PBEsol+DMFT run on GaNiCo2 (P4/mmm) finished: theoretical bandgap energy = 0.00 eV
hybrid DFT (HSE06) run on LiCoBa2N (P4/mmm), using the Ba2CoAgN cell parameters finished: theoretical bandgap energy = 0.00 eV
hybrid DFT (HSE06) run on Ge4SSeTe2 (R3m), R3m ordered phase, 20% dissimilar pairs finished: theoretical bandgap energy = 0.57 eV
PBEsol+DMFT run on Mn8N (Fm-3m) finished: theoretical bandgap energy = 0.00 eV
DFT (r2SCAN) run on FeAuClBr3 (P1) finished: theoretical bandgap energy = 0.93 eV
DFT (LDA) run on W2AlInO8 (P-3m1) finished: theoretical bandgap energy = 4.34 eV
hybrid DFT (HSE06) run on ZnCu2Hf (P4/mmm) finished: theoretical bandgap energy = 0.00 eV
DFT (r2SCAN) run on RuW2B2 (P4/mbm) finished: theoretical bandgap energy = 0.00 eV
evGW0@r²SCAN run on Ga5As2Sb3 (I-4m2) finished: theoretical bandgap energy = 0.98 eV
HSE06+D3 run on CS2 (P42/mnm) finished: theoretical bandgap energy = 4.07 eV
PBEsol+DMFT run on Fe3CrV8 (C2/m), using the V8CrW3 cell parameters finished: theoretical bandgap energy = 0.00 eV
HSEsol run on TiTa2Si3C6 (P3m1) finished: theoretical bandgap energy = 0.00 eV
hybrid DFT (HSE06) run on Y4AlS3 (I4/mmm), on the lattice of Y4InS3 finished: theoretical bandgap energy = 0.00 eV
rSCAN run on NbTe4 (P4/mcc), under uniaxial strain of +2.25% in the [001] direction, other dimensions fixed finished: theoretical bandgap energy = 0.00 eV [observed: unstrained NbTe4 (P4/mcc): band gap = 0 eV (metallic, no gap)]
hybrid DFT (HSE06) run on Cu4Ni (P42/m), at 12 gigapascals finished: theoretical bandgap energy = 0.00 eV [observed: Cu0.8Ni0.2 (alloy) at ambient pressure: band gap = 0 eV (metallic, no gap)]
HSE12 run on Ga4BP5 (R3m) finished: theoretical bandgap energy = 1.70 eV
mBEEF run on IrAsF6 (R-3) finished: theoretical bandgap energy = 1.84 eV
BLYP+SOC run on α-Ta5Si3 finished: theoretical bandgap energy = 0.00 eV [observed: band gap = 0 eV (metallic, no gap)]
GW (G0W0@r²SCAN) run on Ga7AlTeSe7 (P3m1) finished: theoretical bandgap energy = 1.81 eV
hybrid DFT (HSE06) run on Ca4Cu8PbGeAs6 (I-42m) finished: theoretical bandgap energy = 0.00 eV
PBEsol+D3+SOC run on face-centered cubic Kr finished: theoretical bandgap energy = 6.91 eV [observed: band gap = 11.6 eV (solid, single crystal)]
hybrid DFT (HSE06) run on AuCaP (I-4m2) finished: theoretical bandgap energy = 0.00 eV
TPSS run on AlB2-type HfB2, under uniaxial strain of +1% in the [0001] direction finished: theoretical bandgap energy = 0.00 eV [observed: unstrained HfB2 (P6/mmm): band gap = 0 eV (a metal, no gap)]
TPSS run on NbGaO4 (P2/c) finished: theoretical bandgap energy = 3.22 eV
MS-PBEl run on In5Ru4Fe (P4/mmm) finished: theoretical bandgap energy = 0.00 eV
evGW@r²SCAN run on InAl3P4 (Amm2), on the lattice of GaAl3P4 finished: theoretical bandgap energy = 2.16 eV
N12-SX run on MnAgNaTe2 (Cm) finished: theoretical bandgap energy = 1.63 eV
RS-DDH run on Zn2AlNO2 (Cmc21) finished: theoretical bandgap energy = 3.76 eV
SCAN run on NiPtMoNb (Pmmm) finished: theoretical bandgap energy = 0.00 eV
HSE06+D3(BJ) run on rutile WO2 (P42/mnm) finished: theoretical bandgap energy = 0.00 eV
r²SCAN+SOC run on Y4BSeS2 (Cmmm) finished: theoretical bandgap energy = 0.00 eV
DFT (PBEsol) run on MoTaTi2C3 (P-1), +1% (010) biaxial strain, out-of-plane dimension fixed finished: theoretical bandgap energy = 0.00 eV